Computed values

According to r²SCAN, the (0001) surface of EuGe2-type calcium disilicide [P-3m1, trigonal] (terminated by half a layer of Ca over Si) has a surface energy per unit area of 1.03 J m⁻².

According to r2SCAN+rVV10, the (131) surface of La6PS5 [C2/m, monoclinic] (terminated by La6PS5 over La6PS5) has a surface energy per unit area of 0.84 J m⁻².